When Ga₂Zn₂Ca₂Sr (space group #166) is calculated with DFT-HSE06 (remark: doubtful), the DOS within ~0.4 eV of EF is 0.289 states/eV per atom.

When neutral antisite Tl on the Cs sublattice (Tl_Cs) in TlMgCsF₄ (space group #107) (35-atom cell) is calculated with DFT-r2SCAN, the average outward relaxation of the first-neighbor shell around the defect is -0.038 angstrom and the largest host-atom relaxation distance is 0.090 angstrom.

When Pb₄Sr₂I₅Br₇ (space group #6) is calculated with rVV10, the energy relative to the composition-weighted average of SrPb₂Br₆ and SrPb₂I₆ in their R3̄m forms is 7.495 meV atom⁻¹.

We ran DFT-HSE06 on the NbTiCN (1 1 0) surface (space group #109) (6.1 Å film) (remark: doubtful: it includes the strain energy of another functional's geometry) and found that its γ_surf is 3.21 J/m^2.

We ran r2SCAN+SOC on a neutral vacant Ta site (Va_Ta) in NbTaTi (space group #156) (27-atom cell) and found that its DOS within ~0.4 eV of EF is 1.347 states/eV per atom.

We ran DFT-HSE06 on a substitutional Al impurity at the Hg site (Al_Hg) in Zn₅Hg₂Se₇ (space group #44) (1 in 4) (remark: doubtful: it includes the strain energy of another functional's geometry) and found that its substitution energy E_sub is -0.16 eV.

We ran DFT-HSE06 on a substitutional Ni impurity at the Cu site (Ni_Cu) (site 2 of 3) in InCu₂ScO₄ (space group #12) (1 in 8) (remark: doubtful: it includes the strain energy of another functional's geometry) and found that its substitution energy E_sub is -0.11 eV.

We ran PET-OMat-S (machine-learned potential) on La₈AsP₂NS₃ (space group #12) and found that its isotropic shear modulus μ (Hill approximation) is 42.09 GPa, its Young's modulus (Voigt–Reuss–Hill average) is 104.7 GPa, its highest Γ-point phonon frequency of the simulation cell is 282.4 cm⁻¹, its energy relative to the composition-weighted average of La₈P₃NS₃ and La₈As₃NS₃ in their R3̄m forms is 1.645 meV atom⁻¹, its ν_VRH is 0.243 and its longitudinal sound velocity vl (polycrystalline) is 4.771 km/s.

We ran r2SCAN+D3(BJ) on a neutral vacant Zn site (Va_Zn) (site 2 of 5) in Zn₇CdSe₂Te₆ (space group #25) (32-atom cell, from the pure elements) and found that its energy of formation is 2.53 eV.

When an isolated sheet of BiSbSe₂Te (space group #11) (2 layers) is calculated with DFT (LDA), the cleavage energy is 0.29 J/m^2.

When the MoW₅Ta (1 0 0) surface (space group #42) (7.9 Å film) is calculated with BEEF-vdW (remark: doubtful: it includes the strain energy of another functional's geometry), the γ_surf is 3.88 J/m^2.

We ran vdW-DF2 on Rb₆TeSe₅ (space group #157) and found that its formation energy per atom is -1.02 eV per atom.